WCo8 (I4/mmm), (001) surface, 3.5 Å film by r2SCAN meta-GGA → workfunction 4.51 eV
AuAg3 (I4/mmm, #139), neutral N_i center, 32-atom host supercell by mBEEF (remark: doubtful) → density of states N(E) averaged over approximately EF ± 0.4 eV 0.304 states/eV per atom
ZrInSn (Cmcm), neutral In vacancy, 36-atom cell, from the pure elements by SevenNet-l3i5 (machine-learned potential) (remark: doubtful: it relaxed to a cell whose proportions differ from the given one's by over 8%) → defect formation energy 0.73 eV
Fe2GaAl (Fm-3m, #225), neutral Al_Ga center, 32-atom simulation cell, with respect to the elemental phases by HSE06 hybrid DFT (remark: doubtful: it includes the strain energy of another functional's geometry) → defect formation energy -4.31 eV
(010)-oriented RbK2Cl3 surface (Immm, #71), film thickness 6.4 Å by DFT-LDA (remark: doubtful: it includes the strain energy of another functional's geometry) → surface formation energy 0.18 J m-2
6H-perovskite Ba3CaRu2O9, neutral Ni_i center, 30-atom host supercell by GAM (remark: not the ground state) → net μ_spin per cell 6.005 Bohr magnetons, largest on-site spin moment 1.582 Bohr magnetons
CdZnPb2As4 (I-4, #82) by SG4 → density of states N(E) averaged over approximately EF ± 0.4 eV 0.130 states/eV per atom
GaCl (C2/m, #12), neutral Cl_Ga center, 32-atom host supercell by r2SCAN+D3(BJ) (remark: doubtful) → net μ_spin per cell 0.496 Bohr magnetons, largest on-site spin moment 0.058 Bohr magnetons
Ga4AlAsSb4 (R3m, #160), Pb_Al center, 1/4 substitution by r2SCAN meta-GGA → energy of substitution 1.42 eV
(100)-oriented BaAu2AgGa surface (I-4m2, #119), film thickness 6.7 Å by HSE06 hybrid DFT → workfunction 3.46 eV
Ga2Te3 (I4_1md, #109), Ti_Ga center, 1/12 substitution by r2SCAN meta-GGA → a-axis length 7.810 Å, cell length c 11.75 Å, ⟨d⟩ from the doped site to its 4 NNs 2.756 Å, volume change per atom 0.117 %
Pd2CuIn4 (R-3m, #166) by HSEsol → density of states N(E) averaged over approximately EF ± 0.2 eV 0.359 states/eV per atom
chalcopyrite BeSiP2 by HSE06 hybrid DFT → computed band-gap energy 1.85 eV
TaW4Mo (P21/m) by MACE-MPA-0 (machine-learned potential) (remark: without LO-TO splitting) → top zone-centre optical mode 242 cm-1
La2Ir3CuAl4 (C222, #21), neutral Al_i center, 30-atom simulation cell, with respect to the elemental phases by OFR2 (remark: doubtful: it includes the strain energy of another functional's geometry) → defect formation energy 1.21 eV
ScNiAl2, thin film exposing the (001) face, roughly 13 angstroms thick by SCAN+rVV10 → computed band-gap energy 0.00 eV